Calculated properties

Calculations on tetragonal CaP<sub>2</sub>Pd<sub>2</sub> (P4/mmm, no. 123) with HSE06 yield a formation energy from the elements of -0.95 eV per atom. With r2SCAN, we obtain for rhombohedral ordered BaGa<sub>0.5</sub>Al<sub>0.5</sub> (R3m, no. 160) a formation energy from the elements of -0.38 eV per atom.